Computed values

breyite (CaSiO₃) (P1̄, no. 2)
functional: r²SCAN+rVV10
mass density: 3.12 g/cm^3
decomposition energy (negative if stable): 8 meV/atom
crystal binding energy relative to isolated atoms: 6.43 eV/atom
observed: density 2.915 g/cm³ (wollastonite, triclinic)

MgPt3Ga3 (Ia-3d)
functional: r2SCAN
mass density: 12.13 g/cm^3
decomposition energy (negative if stable): 14 meV/atom
crystal binding energy relative to isolated atoms: 4.62 eV/atom
DOS at the Fermi level: 0.19 per eV per atom

AgMg₂InTe₄ (I4̄2m, no. 121)
functional: r²SCAN+rVV10
mass density: 4.86 g/cm^3
decomposition energy (negative if stable): 9 meV/atom
crystal binding energy relative to isolated atoms: 3.10 eV/atom

VNiAs (Pnma, no. 62)
functional: r2SCAN
mass density: 7.72 g/cm^3
decomposition energy (negative if stable): -22 meV/atom
crystal binding energy relative to isolated atoms: 4.57 eV/atom
DOS at the Fermi level: 0.41 per eV per atom

ZrNi₄P₂ (P4₂/mnm, no. 136)
functional: r2SCAN
mass density: 7.64 g/cm^3
decomposition energy (negative if stable): -20 meV/atom
crystal binding energy relative to isolated atoms: 5.29 eV/atom
DOS at the Fermi level: 0.82 per eV per atom

Ga2TeSe2 (I41md)
functional: r²SCAN+rVV10
mass density: 4.98 g/cm^3
decomposition energy (negative if stable): -10 meV/atom
crystal binding energy relative to isolated atoms: 3.38 eV/atom

BaGa₂O₄ (P6₃, no. 173)
functional: r2SCAN
mass density: 5.15 g/cm^3
decomposition energy (negative if stable): 6 meV/atom
crystal binding energy relative to isolated atoms: 5.17 eV/atom

La₂CoGaO₆ (R3̄, no. 148)
functional: r²SCAN+rVV10
mass density: 7.42 g/cm^3
decomposition energy (negative if stable): -10 meV/atom
crystal binding energy relative to isolated atoms: 6.20 eV/atom

eta-MgZn2 (P63/mmc)
functional: r²SCAN+rVV10
mass density: 5.42 g/cm^3
decomposition energy (negative if stable): -21 meV/atom
crystal binding energy relative to isolated atoms: 1.88 eV/atom
DOS at the Fermi level: 0.21 per eV per atom
observed: MgZn2 (η', distorted Ni2In (B8_2) type, P21/m): density 4.34 g/cm³ (density from lattice constants, precipitate in Al-Zn-Mg alloy, electron diffraction)

Zr₆FeGa₂ (P6̄2m, no. 189)
functional: r2SCAN
mass density: 6.88 g/cm^3
decomposition energy (negative if stable): 40 meV/atom
crystal binding energy relative to isolated atoms: 5.29 eV/atom
DOS at the Fermi level: 0.94 per eV per atom

Y2BiSe (R-3m)
functional: r²SCAN+rVV10
mass density: 7.09 g/cm^3
decomposition energy (negative if stable): 25 meV/atom
crystal binding energy relative to isolated atoms: 5.05 eV/atom
DOS at the Fermi level: 0.42 per eV per atom

Pr₂Ti₂O₇ (Fd3̄m, no. 227)
functional: r2SCAN
mass density: 5.81 g/cm^3
decomposition energy (negative if stable): 58 meV/atom

ScSiH (Cmcm)
functional: r2SCAN
mass density: 3.29 g/cm^3
decomposition energy (negative if stable): 23 meV/atom
crystal binding energy relative to isolated atoms: 4.32 eV/atom
DOS at the Fermi level: 0.17 per eV per atom

Tm₂CdGe₂ (P4/mbm, no. 127)
functional: r2SCAN
mass density: 9.27 g/cm^3
decomposition energy (negative if stable): -21 meV/atom
DOS at the Fermi level: 0.27 per eV per atom

AgIn₂AsTe₂ (I4̄m2, no. 119)
functional: r²SCAN+rVV10
mass density: 5.85 g/cm^3
decomposition energy (negative if stable): 12 meV/atom
crystal binding energy relative to isolated atoms: 3.08 eV/atom

Fe₂CoGa (F4̄3m, no. 216)
functional: r2SCAN
mass density: 8.49 g/cm^3
decomposition energy (negative if stable): 69 meV/atom
crystal binding energy relative to isolated atoms: 4.34 eV/atom
DOS at the Fermi level: 0.69 per eV per atom